Computed values

YMnAl3 (Pnma) by r2SCAN -> mean Bader charge (Y) 1.50 e, mean Bader charge (Mn) -2.15 e, mean Bader charge (Al) 0.22 e
La2NiRhO6 (P21/c) by r2SCAN+U -> mean Bader charge (La) 2.16 e, mean Bader charge (Ni) 1.34 e, mean Bader charge (Rh) 1.55 e, mean Bader charge (O) -1.20 e